DFT results

r2SCAN run on HfZr2N2 [#10] finished: density = 9.038 g/cm³, average distance from each atom to its closest neighbor = 2.273 Å, cell parameter a = 5.619 Å, cell length b = 3.246 Å, c = 8.055 Å, interaxial angle β in the conventional cell = 103.4 °
r2SCAN+SOC run on ordered Ti0.5Zr0.5N (110) [#123], d_slab = 11.0 Å finished: work function Φ = 2.30 eV
PBE run on RbCdF3 [#221] finished: cell parameter a = 4.503 Å, density = 4.636 g/cm³, average distance from each atom to its closest neighbor = 2.438 Å, average distance d_avg from Cd to the 6 nearest atoms = 2.251 Å [experiment: a = 4.399 Å (cubic perovskite), density 4.971 g/cm³ (perovskite (cubic), 298 K, X-ray)]
LDA run on Se [#152], V_Se[0] center, 27-atom supercell finished: total spin moment per cell = 0.000 Bohr magnetons, largest local magnetic moment (spin contribution) = 0.000 Bohr magnetons
PBEsol run on Cs2Ge2Cl3Br3 [#8], Br_Cl[0] center (1-fold site), 30-atom simulation cell, with respect to the elemental phases finished: formation enthalpy = 0.26 eV
LDA run on SnWTe4 [#187], Sb_Te center (next to 3 W), with 25% antimony finished: D(E) averaged from about 0.4 eV below to about 0.4 eV above EF = 0.668 states/eV per atom
r2SCAN run on In3As2Sb [I-4m2], Sn substituting for Sb, 1 in 5 finished: energy of substitution = 1.09 eV
PBE run on Be10ZnCdO12 [#1] finished: atomic volume = 8.1 A^3/atom
r2SCAN+rVV10+SOC run on PbSnSe2Te [#160], nanosheet, 2-layer finished: D(E) averaged from about 0.2 eV below to about 0.2 eV above EF = 0.363 states/eV per atom
PBE run on Al4N3F3 [C2], (100) surface, 8.2 Å film finished: IP = 4.94 eV
PW91 run on ZrNiSi2 (010) [#31], d_slab = 17.2 Å (remark: doubtful: it includes the strain energy of another functional's geometry) finished: specific surface energy = 2.00 J m-2
PBEsol run on ordered Hf0.5Ti0.5C [#123], W_Ti center, site fraction 1/8 finished: D(E) averaged from about 0.4 eV below to about 0.4 eV above EF = 0.204 states/eV per atom
PBEsol run on GaF3 [#167], F_i[0] center, supercell size: 32 atoms, chemical potential limit: F-rich finished: formation enthalpy = 1.81 eV
PBE run on epsilon-Ti2N (100) [#136], d_slab = 7.4 Å finished: average distance from each atom to its closest neighbor = 2.044 Å, film thickness measured between the outermost atomic centers = 6.349 Å, minimum distance between any two atoms = 1.976 Å
PBE+D3(BJ) run on BiSb3S2Te4 [#8], Mg_Sb center (site 3 of 3), site fraction 1/9 (remark: doubtful) finished: energy of substitution = -1.75 eV
PW91 run on MnWCoNi [#69] finished: D(E) averaged from about 0.4 eV below to about 0.4 eV above EF = 1.097 states/eV per atom